Simulation summary

formula & symmetry & functional & remark & mixing enthalpy with respect to Pmmm MnFe8Pd3 and Pmmm VFe8Pd3 [meV/atom] \\
\hline
MnVFe16Pd6 & No. 69 & DFT (r2SCAN) & doubtful: it includes the strain energy of another functional's geometry & 17.92 \\